First-principles data

[r2SCAN ΔSCF on r2SCAN+rVV10 geometries] clean Mo(110) surface, F atom (in F4W; bonded to W, and to Mo of the surface; one of 3 alike) of the adsorbed product of the step WF5* → WF4* + F* (earlier: WF6 dissociates at its bond to F), adsorption density 0.89 nm⁻² (remark: its lab check passed, but had no case like this; the product may have lower forms): fluorine 1s electron binding energy below the Fermi level after calibration against a single experimental peak = 684.85 eV